Within GGA-PBE, Pt substituting for Co (6-fold site) in Ti4Co7Ge6 (Im-3m) (1 in 14) (remark: doubtful) is found to have a density of states within about 0.4 eV of the Fermi energy of 0.654 states/eV per atom.
Al3Cu2 (P-3m1, #164) was studied in r²SCAN+D3(BJ), where its density of states within about 0.4 eV of the Fermi energy equals 0.245 states/eV per atom.
A neutral Se interstitial in TiSSe (P3m1) (27-atom cell) was studied in PBE+D3(BJ), where its density of states within about 0.4 eV of the Fermi energy equals 0.408 states/eV per atom.
Within GGA-PBE, NiAl3 (nickel trialuminide) (C2/m, #12) is found to have a density of states within about 0.4 eV of the Fermi energy of 0.353 states/eV per atom.
Within GGA-PBEsol, the point defect V_C^{×} in CInTi2 MAX phase (32-atom simulation cell) is found to have a density of states within about 0.4 eV of the Fermi energy of 0.471 states/eV per atom.
Within r²SCAN, the point defect Al_Ni in B20 nickel monosilicide (12.5% Al substitution) is found to have a density of states within about 0.4 eV of the Fermi energy of 0.399 states/eV per atom.
The point defect V_Cu^{×} in C16 Al2Cu (24-atom simulation cell) was studied in GGA-PBE, where its density of states within about 0.4 eV of the Fermi energy equals 0.373 states/eV per atom.
The point defect Re_W in W2B (ditungsten boride) (I4/mcm, #140) (25% Re doping, -2% biaxial strain in the (001) plane) was studied in TPSS, where its density of states within about 0.4 eV of the Fermi energy equals 0.555 states/eV per atom.